wurtzite GaN, substitutional boron on the gallium site paired with a native nitrogen interstitial, charge +3, Cs symmetry, local vibrational mode: the 4th highest of 13 | r2SCAN | fractional contribution of the defect's boron atom to the kinetic energy of the mode: 0.45 | fraction of the mode's kinetic energy on an N atom 1.32 Å from the defect N (larger fraction of 2 such atoms): 0.16 | fractional contribution to the mode kinetic energy from the lesser contributor of 2 nitrogen atoms 1.32 Å from the defect's nitrogen: 0.14 | normalized kinetic energy distribution (KED) weight in the mode for a neighboring N atom 1.46 Å away from the defect's B: 0.10 | normalized kinetic energy distribution (KED) weight in the mode for a neighboring N atom 1.45 Å away from the defect's B: 0.10 | fractional contribution of the defect's nitrogen atom to the kinetic energy of the mode: 0.03